Within r²SCAN ΔSCF on HSE06 geometries, a C atom (bonded to 1 C at 1.53 Å and 3 Si at 1.98 to 1.99 Å; 1.6 Å from the defect's centre; 3.2 Å into the 4H-SiC from the interface at the C face (000-1) of 4H-SiC) at a Si vacancy (charge +2; 3.9 Å into the 4H-SiC from the interface at the C face (000-1) of 4H-SiC) in a stack of SiO<sub>2</sub>/4H-SiC (polar faces, model 4) (remark: atoms' shifts narrowly missed their lab check; one small model of the interface; atoms move off their sites) is found to have a C 1s binding energy shift with respect to the average in the interior of defect-free 4H-SiC of 1.96 eV.

Within HSE06 on r²SCAN geometries, an O atom (bonded to 2 In and 2 Ga; 2.57 Å from the defect) at interstitial H (charge -1; as H on metal; nearest metals In at 1.7 Å, In at 2.0 Å, Ga at 2.6 Å, Ga at 2.7 Å and Ga at 3.5 Å) in amorphous In-Ga-Zn oxide (In:Ga:Zn = 3:2:1) (remark: such values missed their lab check; a learned potential made the glass; usually not the lowest form at this charge) is found to have a ¹⁷O C_Q of -3.07 MHz.